DFT results

F6Ge2Zn in P-3 | HSE06, on the structure from r²SCAN | electronic permittivity in HSE06 2.41
GePbTe2 in R3m | HSE06, on the structure from r²SCAN+rVV10 | electronic permittivity in HSE06 27.72
TiSeO4 in Pna21 | HSE06, on the structure from r²SCAN+rVV10 | electronic permittivity in HSE06 4.84
CaNb2O6 in P-3 | HSE06, on the structure from r²SCAN | electronic permittivity in HSE06 3.93
AlF5Sn in P2/c | HSE06, on the structure from r²SCAN | electronic permittivity in HSE06 2.46
tin monoxide in P31c | HSE06, on the structure from r²SCAN+rVV10 | electronic permittivity in HSE06 7.07
cristobalite-like germanium diselenide in I-42d | HSE06, on the structure from r²SCAN+rVV10 | electronic permittivity in HSE06 6.54
CdCl6ErRb in P312 | HSE06, on the structure from r²SCAN+rVV10 | electronic permittivity in HSE06 2.45
strontium metaborate in Pbcn | HSE06, on the structure from r²SCAN | electronic permittivity in HSE06 2.58
lithium lutetium fluoride in I4_1/amd | HSE06, on the structure from r²SCAN | electronic permittivity in HSE06 2.09
lutetium tungstate in Pbcn | HSE06, on the structure from r²SCAN | electronic permittivity in HSE06 2.64
zincblende GeSi | HSE06, on the structure from r²SCAN+rVV10 | electronic permittivity in HSE06 12.26
CuGa2AsSe2 in I-4m2 | HSE06, on the structure from r²SCAN | electronic permittivity in HSE06 8.87
zincblende indium antimonide | HSE06, on the structure from r²SCAN+rVV10 | electronic permittivity in HSE06 14.16 [measured: electronic permittivity 15.7 (cubic)]
O6Se2Ti in Pa-3 | HSE06, on the structure from r²SCAN+rVV10 | electronic permittivity in HSE06 3.85
thiospinel CoRh2S4 in Fd-3m | HSE06, on the structure from r²SCAN+rVV10 | electronic permittivity in HSE06 12.59
HfPbS3 in R3c | HSE06, on the structure from r²SCAN+rVV10 | electronic permittivity in HSE06 8.93
I3In2Tl in P-3m1 | HSE06, on the structure from r²SCAN+rVV10 | electronic permittivity in HSE06 7.12
HfPtS4 in P2/m | HSE06, on the structure from r²SCAN+rVV10 | electronic permittivity in HSE06 8.84
GdAu3O6 in C2/c | HSE06, on the structure from r²SCAN | electronic permittivity in HSE06 5.72
In3Li3NiPt3SnTi4 in Cm | HSE06, on the structure from r²SCAN+rVV10 | electronic permittivity in HSE06 19.63
AlC2N4Na in Pnma | HSE06, on the structure from r²SCAN+rVV10 | electronic permittivity in HSE06 2.84
2H-molybdenum diselenide | HSE06, on the structure from r²SCAN+D4 | electronic permittivity in HSE06 12.59 [measured: electronic permittivity 17.1 (2H, in the basal plane, infrared reflectivity)]
Cl9Er2Rb3 in P-3m1 | HSE06, on the structure from r²SCAN+rVV10 | electronic permittivity in HSE06 2.69